When the recoil ejection of H from the surface of clean Si(100)-p(2×2) buckled-dimer surface after addition of 5.1 HF per nm² (kick along the outward normal to the H atom, which has 1 H-Si bond to the surface and is outermost, 1.18 nm² cell at 0 K) is calculated with r²SCAN (remark: on a coarse k-mesh that may miss the band edges), the calculated slab band gap before the recoil is 1.72 eV.
When brittle cleavage on a (10-10) plane containing an interstitial hydrogen layer in aluminum nitride (AlN) (space group P63mc) (wurtzite structure, 6.47 H per nm² or 1 per primitive cell of the plane, neutral cell, cut between atomic planes 1.79 Å apart, with Al and N outermost on both sides, with H on the relaxed surface after cleaving) is calculated with r²SCAN (remark: may depend on the slab's thickness; on a k-mesh that may miss the band edges), the calculated energy gap of the slab with surface states taken into account is 0.18 eV.
We ran r²SCAN on the recoil ejection of SO from the surface of monolayer of MoS2, then modified (added O: 0.7 per nm²) (kick along the outward normal to the group SO as a whole, which has 3 S-Mo bonds to the surface and whose S lies 1.47 Å below the highest atom, 1.40 nm² cell at 0 K) (remark: on a coarse k-mesh that may miss the band edges) and found that its calculated slab band gap before the recoil is 2.13 eV.
We ran r²SCAN on the recoil ejection of Cl from the surface of (100) face of Si0.5Ge0.5, 2×1 reconstructed and covered with one hydrogen per dimer atom, after gaining 4.9 HCl units per square nanometer (kick along the outward normal to the Cl atom, which has 1 Cl-Si bond to the surface and is outermost, 1.22 nm² cell at 0 K) (remark: on a coarse k-mesh that may miss the band edges) and found that its calculated slab band gap before the recoil is 1.89 eV.